Calculated properties

According to rev-vdW-DF2, CO2 adsorbed on Ir(211) already carrying 7.3 CO adsorbates per square nanometre (1.09 nm² surface supercell) (remark: this method missed its lab check on clean surfaces; the layer rearranges into a lower form than its reference) has an adsorption energy (negative if bound) of -0.36 eV and a change in adsorption energy from the clean surface (positive if weaker) of 0.26 eV. According to one-shot HSE06 on r²SCAN+rVV10 orbitals and geometries, a free-standing (100) slab of polar orthorhombic (Pca21) ZrO2 with 6 cation layers (spontaneous polarization along c, 1×2 cell, bare surfaces, co-doped with 1 La (on Zr) and 1 F (on O) per 51 Å², dopants in the subsurface (second) cation plane) (remark: the same calculation in r2SCAN+rVV10 missed its lab check) has a segregation energy from the film's middle (negative if favorable) of -0.525 eV per La. At the CCSD(T)//ωB97X-D3(BJ) level, the gas-phase dissociative ionization e⁻ + Y(vinyl)3 → Y(vinyl)2⁺ + C2H3 + 2 e⁻ (remark: not checked against measurements) shows a thermochemical threshold energy at 0 K of 8.92 eV. At the r2SCAN level, an H atom (neighbours Zn at 1.86 Å (which has 3 O), In at 1.91 Å (4 O), Zn at 1.98 Å (3 O); nearest O at 2.81 and 2.83 Å) at an O vacancy holding one H (charge +1; as H on metal; the missing O was bonded to 1 In and 3 Zn; nearest metals In at 1.8 Å, Zn at 2.1 Å, Zn at 2.3 Å, Zn at 3.1 Å and Zn at 3.3 Å) in a-InZnO (In:Zn = 1:1) (remark: such values missed their lab check, which had only other elements; a learned potential made the glass; includes a lasting rearrangement of the glass; the sign means little, as η is near 1) shows a quadrupole coupling C_Q of ²H of -0.030 MHz and a field-gradient asymmetry η of 0.91. According to HSE06 on r²SCAN geometries, an In atom (bonded to 6 O; 2.53 Å from the defect) at an O vacancy (charge +2; the missing O was bonded to 2 In and 1 Ga; nearest metals Ga at 2.3 Å, In at 2.5 Å, In at 2.5 Å, Ga at 2.6 Å and In at 2.9 Å) in a-InGaO (In:Ga = 3:1) (remark: such values missed their lab check, which had only other elements; a learned potential made the glass) has a quadrupole coupling C_Q of ¹¹⁵In of -291 MHz. At the HSE06 on r²SCAN geometries level, a Ga atom (bonded to 5 O; 3.67 Å from the defect) at an O vacancy (charge 0; the missing O was bonded to 3 Ga; nearest metals Ga at 1.5 Å, Ga at 2.0 Å, Ga at 2.1 Å, In at 3.5 Å and Ga at 3.7 Å) in a-InGaO (In:Ga = 1:5) (remark: such values missed their lab check; a learned potential made the glass) shows a quadrupole coupling C_Q of ⁷¹Ga of 16.1 MHz. According to PBEsol, an ordered alloy with In on 1 of 16 Mo sites in Mo (molybdenum) (space group Im-3m, no. 229) (charge-neutral Mo15In cell with Pm-3m symmetry, uniaxial tensile loading along [100], all other stress components relaxed to zero) has a true tensile stress (at 1% tensile strain) of 3.10 GPa, a true tensile stress (at 2.5% tensile strain) of 7.43 GPa, a true tensile stress (at 5% tensile strain) of 13.7 GPa, a true tensile stress (at 7.5% tensile strain) of 18.7 GPa, a true tensile stress (at 10% tensile strain) of 21.8 GPa and a true tensile stress (at 11.2% tensile strain) of 22.5 GPa. According to rev-vdW-DF2, the band of the symmetric Al-C stretch of CH3 bonded to Al (one mode per cell) at the reacting site after the step O-SiMe3* + AlMe3 → O-AlMe2* + SiMe4 (earlier: SiMe3(NMe2) binds at O-H and loses NMe2 as HNMe2) on alpha-cristobalite SiO2 (101) surface carrying 4.9 × 10¹⁴ single silanols/cm² (1.6 nm² supercell) (remark: the product may have lower forms) has a mean length of the stretching bonds of 1.972 Å. At the HSE06 level, the Se–In complex (Se_Si–In_Si) in Si (silicon) (charge 0, spin 1/2, about C3v symmetry, nucleus: Si with 4 Si at 2.35 to 2.36 Å, 5.82 Å from the atom with the most spin, mean of 6 alike) (remark: probably depends on the cell's size; the isotropic part lacks core polarization) shows an isotropic ²⁹Si hyperfine coupling a of -19.6 MHz and an axial ²⁹Si hyperfine coupling b (A∥ = a + 2b) of -0.56 MHz. At the RPBE on r²SCAN geometries level, vacancy-assisted Ir migration in Nb4N3 (space group I4/mmm, no. 139) (substitutional on the Nb site, paired with V_Nb) (remark: not checked against measurements; the host rearranges differently round the pair and the lone vacancy) shows a solute-vacancy binding energy (positive if they attract) of 0.71 eV. At the HSE06 ΔSCF on r²SCAN+rVV10 geometries level, an N atom (in C6H18HfN3; bonded to 2 C and Hf) of the adsorbed product of the step Hf(NMe2)3* → Hf(NMe2)2* + NMe2* (earlier: Hf(NMe2)4 dissociates at its bond to NMe2) on bare Ge(100) slab with p(2×2) dimer buckling (θ = 0.78 nm⁻²) (remark: not checked against measurements; the product may have lower forms; less sure, as electrons probably drifted into a level that the hole pulls down) shows a core-level N 1s binding-energy shift (relative to N bonded to 2 C and Hf in gaseous Hf(NMe2)4) of 0.49 eV. According to DD-r²SCAN, N on O's site in HfZrO4 (space group Pc) (on the O site with 2 Hf + 2 Zr neighbours at a mean 2.19 Å, net spin 1 μB at charge +4 and 0 μB at charge +3) (remark: it has rearranged away from the named sites; one charge is never the lowest (negative U); such values missed their lab check) has a relaxation energy (charge +4, from the geometry of charge +3) of 1.42 eV, a Huang Rhys factor (charge +4, from the geometry of charge +3) of 39, an effective phonon energy (charge +4, along the +4/+3 configuration coordinate) of 32 meV, a relaxation energy (charge +3, from the geometry of charge +4) of 1.53 eV, a Huang Rhys factor (charge +3, from the geometry of charge +4) of 40 and an effective phonon energy (charge +3, along the +4/+3 configuration coordinate) of 34 meV. According to r2SCAN, GaSb (gallium antimonide) (space group F-43m, no. 216) ([111] tensile test under a steady hydrostatic tensile preload of 2 GPa, otherwise free to deform, stress and strain zeroed after preloading) has a shortest Ga-Sb distance (among the unstrained crystal's neighbours, at the highest stress) of 2.72 Å and a longest Ga-Sb distance (among the unstrained crystal's neighbours, at the highest stress) of 3.06 Å. At the RPBE//rev-vdW-DF2 level, the decomposition Ti(CH3)Cl* → TiCl* + CH3* on Si/Ti-terminated C54-structured TiSi2(131) (axes a < b < c) (remark: the surface itself rearranges) shows an activation barrier from the adsorbed reactant of 1.34 eV. At the HSE06 level, a vanadium atom occupying a Si lattice site adjacent to an As atom occupying a Si lattice site in 4H-silicon carbide (4H polytype, charge 0, spin 1, on the hexagonal site of Si and the quasi-cubic site of Si, about Cs symmetry, nucleus: Si with 4 C at 1.85 to 1.90 Å, 3.02 Å from the atom with the most spin, mean of 2 alike) (remark: the isotropic part lacks core polarization) shows an isotropic ²⁹Si hyperfine coupling a of -17.6 MHz and an axial ²⁹Si hyperfine coupling b (A∥ = a + 2b) of -0.97 MHz. According to PW6B95-D3(BJ)//ωB97X-D3(BJ), the gas-phase protolysis Ru(dmpd)2 + N2H4 → Ru(NH2NH)(dmpd) + Hdmpd (Hdmpd: 2,4-dimethyl-1,3-pentadiene, dmpd: 2,4-dimethylpentadienyl) (remark: the same calculation in ωB97M-V missed its lab check on activation energies; the saddle lies below the separated products) has an activation enthalpy at 298 K (from separated reactants, singlet path) of 64.3 kJ/mol. According to ωB97M-V/SMD//B3LYP-D4 with 12 explicit outer waters and a learned potential's vibrations, the aqueous conversion of [Ce(SO3)(H2O)7]⁺ (square antiprismatic, doublet, ligand bound by 1 O) to [Ce(SO3)(H2O)8]⁺ (tricapped trigonal prismatic, doublet, ligand bound by 1 O) (balanced by liquid water; ligand, in any protonation state: sulfite) (remark: not checked against measurements; unsure by about 10 kJ/mol) has a standard Gibbs energy change at 25 °C of 4.0 kJ/mol. At the DD-r²SCAN level, a Sb atom occupying a N lattice site (Sb_N) in AlN (aluminum nitride) (overall spin moment 0 μB when the defect charge is +4, 1 μB when it is +3, metastable arrangement when it is +3) (remark: one charge is never the lowest (negative U); the spin is unsure; a lower electronic state was found; an unsure charge correction; such values missed their lab check) shows an emission width at 0 K (electron capture at charge +4) of 0.53 eV. At the LDA level, a bilayer of MoSiGeN4 (N-Si-N-Mo-N-Ge-N from the bottom) on WSi2N4 in AbBcBbA CbBaBbC stacking (anion positions in capital letters, lowest plane first, strained to remove the lattice mismatch) (remark: not checked against measurements) shows a theoretical band gap of 1.3 eV. At the ωB97M-V/SMD//B3LYP-D4 level, the combined attack of H3PO4 and H3O⁺ on a Si(OSiH3)(OH)F-OSiH3 cluster representing SiO2 with Si–O bond rupture in aqueous medium (associative mechanism, 3 additional explicit waters, preformed etchant complex at 1 mol/L) (remark: this method missed its lab check) shows a gas-phase electronic part of the Gibbs energy barrier at 25 °C of -9.4 kJ/mol, a continuum solvation part of the Gibbs energy barrier at 25 °C of -7.5 kJ/mol, a zero-point part of the Gibbs energy barrier at 25 °C of 17.9 kJ/mol, a thermal enthalpy part of the Gibbs energy barrier at 25 °C of -7.3 kJ/mol and an entropic (-TΔS) part of the Gibbs energy barrier at 25 °C of 75.4 kJ/mol. According to DD-PBE0 on HSE06 geometries, the vacancy–Hf complex (V_O–Hf_Al) in corundum (alumina) (charge 0, spin 1/2, about C1 symmetry, nucleus: Al with 5 O at 1.88 to 2.02 Å, 2.91 Å from the atom with the most spin) has a quadrupole coupling eQVzz/h of ²⁷Al of -6.31 MHz and a net spin on the atom (in its Voronoi cell) of 0.102 electrons. At the RPBE level, an ordered alloy with Ge on 1 of 8 Ga sites in GaAs (gallium arsenide) (space group F-43m, no. 216) (neutral Ga7GeAs8 supercell, space group F-43m, (111)[11-2] shear, all other stress components relaxed) shows a true shear stress (at 21% shear strain) of 3.50 GPa, a true shear stress (at 24.5% shear strain) of 3.86 GPa, a true shear stress (at 28% shear strain) of 4.14 GPa, a true shear stress (at 31.5% shear strain) of 4.36 GPa, a true shear stress (at 35% shear strain) of 4.51 GPa and a true shear stress (at 38.5% shear strain) of 4.55 GPa. According to r2SCAN, ZnO (P63mc) with B on 1.39% of the Zn sites (5.9×10²⁰ cm⁻³) (periodic array of neutral dopants, at the undoped r2SCAN lattice, no spin-orbit coupling) (remark: not checked against measurements) has a theoretical band gap of the undoped host of 1.232 eV. At the RPBE//rev-vdW-DF2 level, Rh(100) with adsorbed HCN (remark: the same calculation in rev-vdW-DF2 missed its lab check) shows an adsorption energy (negative if bound) of -1.39 eV and a formation energy (against CH4(g), NH3(g) and H2(g)) of 1.81 eV. According to binary-encounter-Bethe (BEB) theory on G0W0 levels//ωB97X-D3(BJ), gaseous SMe (name: methanethiyl radical) (remark: not checked against measurements) has a total electron-impact ionization cross section at 10 eV of 0.0896 Å², a total electron-impact ionization cross section at 12 eV of 0.551 Å², a total electron-impact ionization cross section at 15 eV of 1.40 Å², a total electron-impact ionization cross section at 20 eV of 3.06 Å², a total electron-impact ionization cross section at 30 eV of 5.33 Å² and a total electron-impact ionization cross section at 50 eV of 6.94 Å². According to ωB97M-V//ωB97X-D3(BJ), the gas-phase abstraction Rh(Me-amd)(CO)2 + Br → Rh(CH3NC(CH2)NCH3)(CO)2 + HBr (Me-amd: N,N'-dimethylacetamidinate) (remark: this method missed its lab check on activation energies; the saddle lies below the separated products) has an activation enthalpy at 298 K (from separated reactants, doublet path) of 46.0 kJ/mol. According to r2SCAN, GaP (F-43m) with Se on 3.12% of the P sites (7.7×10²⁰ cm⁻³) (periodic array of neutral dopants, at the undoped r2SCAN lattice, no spin-orbit coupling) (remark: the same calculation in HSE06 missed its lab check) has an optical effective mass (undoped host with as many electrons in rigid bands) of 0.420 m_e and a unscreened plasma energy (undoped host with as many electrons in rigid bands) of 1.59 eV. At the rev-vdW-DF2 level, atomic O on the TiN(100) surface (O at its most stable site, 1.4 atoms/nm²) (remark: this method missed its lab check on pure metals) shows an adsorption energy (O taken from gaseous H2O minus H2, negative if exothermic) of -0.52 eV. According to finite-field PBEsol, those unreacted N-H bonds that were held in place (7 per cell) around the step N-H* + HfCl4 → N-HfCl3* + HCl on amorphous Si3N4 with 4.3 NH2/nm² and 4.3 NH/nm² (1.2 nm² supercell) (remark: not checked against measurements; one small patch, and a learned potential made the glass; the product may have lower forms; each bond is taken as a local mode) has a summed infrared intensity of their stretches (after the step, field normal to the surface) of 98 km/mol. At the HSE06 ΔSCF on r²SCAN geometries level, the Ti–S complex (Ti_Hf–S_O) in monoclinic hafnium oxide (charge 0, on the O site with 4 Hf at 2.14 to 2.25 Å, atom: S with 1 Ti at 2.29 Å, 3 Hf at 2.48 to 2.49 Å and 6 O at 2.72 to 2.93 Å, part of the defect) (remark: such values missed their lab check, which had only other elements) shows a core-level S 2p binding-energy shift (relative to S on O's site at charge 0) of 0.36 eV. According to PBEsol on HSE06 geometries, the vacancy–F complex (V_Zr–F_O) in ZrSiO4 (zirconium silicate) (space group I41/amd, no. 141) (charge 0, spin 1/2, about C1 symmetry, nucleus: Zr with 8 O at 2.13 to 2.28 Å, 4.16 Å from the atom with the most spin) (remark: this charge is never the stable one; the isotropic part lacks core polarization) has an axial ⁹¹Zr hyperfine coupling b (A∥ = a + 2b) of -0.20 MHz. According to transition-state theory on r²SCAN+rVV10 with PBEsol's prefactor, one Co adatom at the triangular-microfaceted B step of the Ru(0001) surface (remark: this method missed its lab check on barriers; the program warned about an electronic state; the slab's magnetism may be an artefact) has a rate per path of descending the step by a hop (25 °C) of 70 s⁻¹, a rate per path of descending the step by a hop (100 °C) of 9300 s⁻¹, a rate per path of descending the step by a hop (250 °C) of 2.4e+06 s⁻¹ and a rate per path of descending the step by a hop (400 °C) of 5.4e+07 s⁻¹.